Simulation summary

| Crystal | Space group | Case | Functional | Result |
|---|---|---|---|---|
| thallium(I) iodate | R3m | n-type carriers | r2SCAN with spin–orbit coupling | Seebeck coefficient S at T = 300 K and doping concentration 1e+18 cm⁻³ -417 μV K⁻¹; Seebeck coefficient S at T = 300 K and doping concentration 1e+19 cm⁻³ -223 μV K⁻¹; Seebeck coefficient S at T = 300 K and doping concentration 1e+20 cm⁻³ -72 μV K⁻¹ |
| Zr2TiPd4As4 | Pm | hole transport | HSE06 with spin–orbit coupling | Seebeck coefficient S at T = 600 K and doping concentration 1e+18 cm⁻³ -3 μV K⁻¹; Seebeck coefficient S at T = 600 K and doping concentration 1e+19 cm⁻³ -3 μV K⁻¹; Seebeck coefficient S at T = 600 K and doping concentration 1e+20 cm⁻³ -1 μV K⁻¹; Seebeck coefficient S at T = 600 K and doping concentration 1e+21 cm⁻³ 26 μV K⁻¹ |
| chromium niobate | I41md | - | r2SCAN+U and HSE06 | high-frequency dielectric constant 5.39; phonon contribution to the static permittivity 47.0; refraction index 2.32; Δn 0.101; reflectance R (hν < E_g) 0.158; α_el 9.28 Å³ per formula unit |
| ordered Mg0.75Cd0.25Se | P-43m | at 300 K | r2SCAN+rVV10 | median free path ℓ of the phonons that carry heat 92 nm; median speed of heat-carrying phonons 2.1 km s⁻¹; κ-weighted median phonon relaxation time 42 ps |
| TmCrO4 | I4122 | - | r2SCAN+U and HSE06 | elastic modulus c11 252 GPa; elastic modulus c12 74.4 GPa; elastic modulus c13 98.0 GPa; elastic modulus c33 338 GPa; elastic modulus c44 55.3 GPa; elastic modulus c66 21.2 GPa |
| Zn2Ta2O7 | C2/c | electrons | HSE06 with spin–orbit coupling | Seebeck coefficient S at T = 300 K and doping concentration 1e+18 cm⁻³ -584 μV K⁻¹; Seebeck coefficient S at T = 300 K and doping concentration 1e+19 cm⁻³ -387 μV K⁻¹; Seebeck coefficient S at T = 300 K and doping concentration 1e+20 cm⁻³ -197 μV K⁻¹; Seebeck coefficient S at T = 300 K and doping concentration 1e+21 cm⁻³ -51 μV K⁻¹ |
| molybdenum dinitride | P-6m2 | - | r2SCAN | rms displacement of Mo along c at 298 K 0.035 Å; r.m.s. amplitude of thermal vibration of Mo transverse to the c-axis at T = 298 K 0.039 Å; rms displacement of N along c at 298 K 0.046 Å; r.m.s. amplitude of thermal vibration of N transverse to the c-axis at T = 298 K 0.056 Å |
| DyBi2O4Br | P4/mmm | at 600 K | r2SCAN | ω at 50% κ_ph accumulation (100 nm grains) 63 cm⁻¹; ω at 90% κ_ph accumulation (100 nm grains) 329 cm⁻¹ |